Simulation summary

crystal  symmetry  system  method  near-Fermi-level density of states (DOS, window half-width ≈ 0.2 eV) [states/eV per atom]
orthorhombic ordered ScSn0.75Ge0.25  Pmm2  ε_[001] = -3%, uniaxial  mBEEF  0.562